First-principles data

At the r²SCAN level, the (101) surface of orthorhombic NiTiGe (Pnma, No. 62) (non-spin-polarized) shows a workfunction of 4.14 eV.
At the r2SCAN+rVV10 level, Cd2Zn2TeSe3 (C2) shows a volume of 26.6 A^3/atom.